Calculated properties

[a mean-field microkinetic model on r2SCAN+rVV10//rev-vdW-DF2 (worse than guessing on published processes)] thermal ALD of Ru on Ru(10-15) using sequential pulses of Ru(DMBD)(CO)3, O3 and H2, doses: 10 Pa for 2 s then 100 Pa for 10 s then 100 Pa for 10 s, with 5 s purges, dmbd: 2,3-dimethylbutadiene (remark: this model missed its lab check; every site acts as a step edge in the model; the precursor already loosens a ligand as it lands; the model has no sink for the precursor's carbon, so any that stays limits growth; no sign that the precursor is stable): highest temperature of the ALD window (scanned from 50 to 400 °C) = 400 °C